Simulation summary

| compound | case | functional | remark | result |
|---|---|---|---|---|
| amorphous SiO₂ with a surface OH concentration of 4.1 per nm² | reaction O-H* + O-SnCl3* → (O)2SnCl2* + HCl (later ligand exchange; following O-H* + SnCl4 → O-SnCl3* + HCl; the grafted Sn is bonded to one O and one OH of the surface), 1.45 nm² supercell | ωB97M-V//r²SCAN+rVV10 | r2SCAN+rVV10 missed its lab check on barriers; one patch of a glass that a learned potential made | activation energy barrier (E_a) 1.04 eV; reverse reaction barrier relative to the adsorbed product state 0.44 eV; E_a,overall incl. desorption (largest energy increase from any state to a later one) 1.04 eV |
| Si(100)-(2×1), with one H on each dimer atom | reaction Si-H* + Al(OiPr)3 → Si-Al(OiPr)2* + iPrOH (ligand exchange on a hydrogen-ended surface), 1.18 nm² cell | r²SCAN+rVV10 | not checked against measurements; crowded by its periodic images | activation energy from the adsorbed state 0.85 eV; transition-state energy relative to the separated reactants 0.06 eV; reverse barrier height measured from the adsorbed product state 0.80 eV |